crystal & space group & functional & result \\
\hline
potassium manganese zirconium telluride K$_{2}$MnZr$_{2}$Te$_{6}$ & C2/m, #12 & r2SCAN+rVV10 & magnitude of C$_{Q}$(Mn) 4.61 MHz; highest zero-field quadrupole resonance frequency of the Mn nuclei 1.38 MHz; electric field gradient (EFG) V$_{zz}$ at zirconium nuclei -1.78 ×10²¹ V/m²; asymmetry parameter of the electric field gradient at Zr 0.18; magnitude of C$_{Q}$(Zr) 7.56 MHz; highest zero-field quadrupole resonance frequency of the Zr nuclei 2.25 MHz \\
lithium cerium sulfide Li$_{3}$CeS$_{3}$ & R$\bar{3}$, #148 & r2SCAN meta-GGA & magnitude of C$_{Q}$(S) 2.48 MHz; highest zero-field quadrupole resonance frequency of the S nuclei 1.28 MHz \\
FeLaMnO$_{6}$Sr & Cm, #8 & r2SCAN+U & magnitude of C$_{Q}$(La) 23.9 MHz; highest zero-field quadrupole resonance frequency of the La nuclei 4.86 MHz; electric field gradient (EFG) V$_{zz}$ at manganese nuclei 0.132 ×10²¹ V/m²; asymmetry parameter of the electric field gradient at Mn 0.46; magnitude of C$_{Q}$(Mn) 1.06 MHz; highest zero-field quadrupole resonance frequency of the Mn nuclei 0.305 MHz \\
hafnium tantalum nitride HfTa$_{2}$N & P4/nmm, #129 & r2SCAN meta-GGA & magnitude of C$_{Q}$(N) 1.14 MHz; highest zero-field quadrupole resonance frequency of the N nuclei 0.854 MHz \\